Calculated properties

- orthorhombic Sn2S3Se in Imm2, selenium-site chlorine, site fraction 1/4: DFT-r2SCAN substitution energy -0.47 eV
- orthorhombic Fe2Co(010) slab in Fmmm, 6.0-Å-thick slab: DFT-PBEsol mean distance to the nearest neighbour 2.391 Å, distance between the film's outermost nuclei 3.969 Å, shortest distance between two atoms 2.355 Å